* the reaction CCCHO* → HCO* + C2* on Mo(111): rev-vdW-DF2 d(C–C) at the saddle point for the bond being cleaved 2.02 Å, magnitude of the imaginary frequency at the transition state in the rigid-slab approximation 215 cm⁻¹, Q_ads^TS (Bader, net) -2.39 e, ZPE correction to Ea,fwd -0.05 eV
* aqueous reaction in which HF breaks the Ge-Ge bond of the Ge model cluster Ge(GeH3)2(OH)-GeH3, explicit solvation by 3 extra waters, 1 molar etchant, direct channel, not via an adduct: PBE0-D3(BJ)/SMD//B3LYP-D4 (remark: this method missed its lab check; ωB97M-V's barriers for Ge and SiGe are far above those from measured etch rates) Gibbs free energy barrier at 25 °C (largest rise from the reactants or any preceding minimum) 137.6 kJ/mol, per-bond log10 TST rate (rate in s⁻¹) for 1 M etchant at T = 25 °C -11.3
* PtSi in Pnma, platinum-on-silicon antisite defect (PtSi): r2SCAN + dilute-defect thermodynamics (remark: not checked against measurements; the crystal distorts easily, so it may depend on the cell) low-T effective defect formation energy, E_f^eff, for the on-stoichiometry crystal 1.64 eV
* the aqueous cleavage of the Si-O bond of Si(CH3)-O at a corner of the cage Si4O6, whose other corners bear H (a cluster model of a low-k organosilicate) by HF, 3 further explicit waters, etchant at 1 mol/L, associative path: ωB97M-V/C-PCM//B3LYP-D4 (remark: this method missed its lab check; in ωB97M-V/SMD it lies below a neighboring minimum, so is no barrier from that side) Gibbs free energy of TS2 (Si–O bond cleavage with 2 H transfers) relative to the separated reactants at 25 °C 60.1 kJ/mol